Crystal, Symmetry, System, Theory, Formation energy E_f [eV]
BaPt3, "C2/m, monoclinic", "neutral missing platinum atom (v_Pt) (site 3 of 3), Pt-rich limit, 36-atom supercell", PBEsol, 1.74